Task: estimate the r²SCAN result for LiSbSe2 (R-3m).
Answer: ΔE_f -0.70 eV per atom

Task: estimate the r²SCAN result for KNiAu3(CN)6 (P312).
Answer: ΔE_f 0.13 eV per atom

Task: estimate the GGA-PBE result for CaTa2O6 (P-31m).
Answer: ΔE_f -2.99 eV per atom

Task: estimate the GGA-PBE result for RbY2H7 (Cmmm).
Answer: ΔE_f -0.38 eV per atom

Q: What does r²SCAN+U give for Ag2MnV2O8 (Cm)?
A: The ΔE_f is -1.73 eV per atom.

Task: estimate the GGA-PBE result for Cs6Au3Bi (C2/m).
Answer: ΔE_f -0.29 eV per atom

Q: What does r²SCAN+U give for MnVF4 (P2)?
A: The ΔE_f is -2.95 eV per atom.

Task: estimate the r²SCAN result for Mg3Ir3Ga2 (R3m).
Answer: ΔE_f -0.41 eV per atom

Q: What does r²SCAN+U+rVV10 give for CsTiBr3 (P6_3/mmc)?
A: The ΔE_f is -1.75 eV per atom.

Q: What does HSE give for LiBaLaWO6 (C2/c)?
A: The ΔE_f is -2.78 eV per atom.

Task: estimate the r²SCAN result for NaCl-type LiI.
Answer: ΔE_f -1.37 eV per atom
In the lab, it shows a formation enthalpy of -271 kJ/mol (cubic).

Q: What does HSE give for PbPtO3 (P63)?
A: The ΔE_f is -0.66 eV per atom.

Task: estimate the HSE result for NbNF2 (P4mm).
Answer: ΔE_f -2.09 eV per atom

Task: estimate the rev-vdW-DF2 result for SnH4 (I4_1/a).
Answer: ΔE_f 0.27 eV per atom

Q: What does GGA-PBE give for Ta2Ni (I4/mmm)?
A: The ΔE_f is -0.02 eV per atom.

Task: estimate the r²SCAN+rVV10 result for Mn3Ni6Tl (I4/mmm).
Answer: ΔE_f -0.05 eV per atom

Q: What does r²SCAN give for Ac6CoInGa (Immm)?
A: The ΔE_f is -0.25 eV per atom.

Task: estimate the HSE result for Rb2KP (P6_3/mmc).
Answer: ΔE_f -0.20 eV per atom

Task: estimate the GGA-PBE result for alpha-NaMnO2.
Answer: ΔE_f -1.67 eV per atom

Task: estimate the GGA-PBE result for BaMg2Pb2 (P4/nmm).
Answer: ΔE_f -0.39 eV per atom

Q: What does r²SCAN give for BaB2O4 (C2/c)?
A: The ΔE_f is -2.88 eV per atom.

Q: What does r²SCAN+rVV10 give for NaMnTe2 (Pc)?
A: The ΔE_f is -0.56 eV per atom.

Q: What does r²SCAN give for NaCuFe2S4 (P-1)?
A: The ΔE_f is -0.67 eV per atom.

Task: estimate the r²SCAN+rVV10 result for Fe2OCl4 (C2/m).
Answer: ΔE_f -1.25 eV per atom